Simulation summary

## LaLuO3 in its perovskite form, pseudomorphic (110) layer, equibiaxial strain 0%, crystal symmetry P-1, pseudocubic axis convention a ≤ b
PBEsol on r2SCAN+rVV10 geometries results
remark: not checked against measurements
average BEC of O along a: -2.71 e
average Born dynamical charge of O along b: -2.53 e
avg. O Born effective charge (BEC, cc component): -2.71 e

## B1 SrO with 2 substitutional Mg on the Sr sublattice per 16-formula-unit supercell, single SQS, zero stress, space group Cm, pseudocubic a ≤ b ≤ c
PBEsol on r2SCAN+rVV10 geometries results
remark: not checked against measurements
average BEC of O along a: -2.42 e
average Born dynamical charge of O along b: -2.39 e
avg. O Born effective charge (BEC, cc component): -2.39 e